Calculated properties

- α-cristobalite SiO2(101) with 4.9 Q³ silanols/nm², C atom (in C8H12HfNO2; bonded to H, 2 C and Hf; one of 5 alike) of the adsorbed product of the step O-Hf(C5H5)(NMe2)2* + HCOOH → O-Hf(C5H5)(NMe2)(O2CH)* + HNMe2 (earlier: HfCp(NMe2)3 binds at O-H and loses NMe2 as HNMe2), adsorbate coverage of 0.61 per nm²: r²SCAN ΔSCF on r²SCAN+rVV10 geometries (remark: its lab check passed, but had no case like this; the product may have lower forms) BE(C 1s) relative to E_vac of the surface prior to adsorption (single-line experimental calibration) 290.30 eV